compound  space group  functional  energy of mixing from BeTe and BeSe in the F-43m structure [meV/atom]
Be4Te3Se  P-43m  GFN1-xTB (tight binding)  31.60
Be2TeSe  P-4m2  GFN1-xTB (tight binding)  44.95